Formula; Symmetry; System; Theory; Result
Ba2TiCuN; P4/mmm; -; MACE-MPA-0 (machine-learned potential); formation energy -0.25 eV atom⁻¹
Zr3W2; I4/mmm; on the lattice of Ta3W2; HSE06; calculated electronic band gap 0.00 eV